Simulation summary

Task: estimate the BEEF-vdW on rev-vdW-DF2 geometries result for an ordered monolayer of the phosphonic acid C11H25O4P (R-PO(OH)2 → RPO3H* + ½ H2, R = 11-hydroxyundecyl) on bare (111)-oriented iridium surface (5.24 molecules per nm², 1 per cell) (remark: this kind of calculation missed its lab check; such changes were mostly too negative).
Answer: Φ$_{coated}$ − Φ$_{uncoated}$ -2.17 eV

Task: estimate the optB88-vdW on rev-vdW-DF2 geometries result for an ordered monolayer of the carboxylic acid C13H26O2 (R-COOH → RCOO* + H*, R = dodecyl, H* on a surface anion) on pristine (110) face of RuO$_{2}$ (3.4 molecules per nm², 2 per cell) (remark: this kind of calculation missed its lab check; r2SCAN+rVV10's magnetism here may be an artefact; such changes were mostly too negative; noisy by about 0.05 eV; without spin, though the layer may be magnetic).
Answer: Φ$_{coated}$ − Φ$_{uncoated}$ -0.84 eV

Task: estimate the optB88-vdW on rev-vdW-DF2 geometries result for an ordered monolayer of the aminosilane C6H17NSi (O-H* + R-SiMe2(NMe2) → O-SiMe2R* + HNMe2, R = ethyl) on 4H-polytype SiC(0001) with every topmost Si atom bearing one OH (3.05 molecules per nm², 1 per cell) (remark: this kind of calculation missed its lab check; on the hexagonally stacked one of this polytype's two terraces; such changes were mostly too negative; the uncoated slab has two close forms, which differ in work function).
Answer: WF shift vs. uncoated substrate (flat-band vacuum-level step) -0.09 eV

Q: What does r²SCAN+rVV10 on rev-vdW-DF2 geometries give for an ordered monolayer of the carboxylic acid C9H18O2 (R-COOH → RCOO* + H*, R = octyl, H* on a surface anion) on bare rutile TiO$_{2}$(110) (3.49 molecules per nm², 2 per cell) (remark: this kind of calculation missed its lab check; sensitive to the slab's thickness; such changes were mostly too negative)?
A: The WF shift vs. uncoated substrate (flat-band vacuum-level step) is -1.38 eV.

Task: estimate the BEEF-vdW on rev-vdW-DF2 geometries result for an ordered monolayer of the thiol C4H10S (R-SH → RS* + H*, R = butyl, H* on a surface anion) on bare tetragonal SrTiO3(001), TiO2-ended (3.3 molecules per nm², 1 per cell) (remark: this kind of calculation missed its lab check; such changes were mostly too negative).
Answer: WF shift vs. uncoated substrate (flat-band vacuum-level step) 0.34 eV

Task: estimate the optB88-vdW on rev-vdW-DF2 geometries result for an ordered monolayer of the thiol C4H10S (R-SH → RS* + ½ H2, R = butyl) on bare Nb(110) (4.34 molecules per nm², 1 per cell) (remark: this kind of calculation missed its lab check; such changes were mostly too negative; noisy by about 0.05 eV).
Answer: Φ$_{coated}$ − Φ$_{uncoated}$ -2.09 eV

Task: estimate the BEEF-vdW on rev-vdW-DF2 geometries result for an ordered monolayer of the carboxylic acid C5H10O2 (R-COOH → RCOO* + H*, R = butyl, H* on a surface anion) on pristine (100) face of MgO (3.79 molecules per nm², 1 per cell) (remark: this kind of calculation missed its lab check; such changes were mostly too negative).
Answer: WF shift vs. uncoated substrate (flat-band vacuum-level step) 1.00 eV

Task: estimate the rev-vdW-DF2 result for an ordered monolayer of the alkyne C10H18 (R-C≡CH → RCC* + ½ H2, R = octyl) on bare (111)-oriented rhodium surface (5.36 molecules per nm², 1 per cell) (remark: this kind of calculation missed its lab check; such changes were mostly too negative).
Answer: Φ$_{coated}$ − Φ$_{uncoated}$ -1.57 eV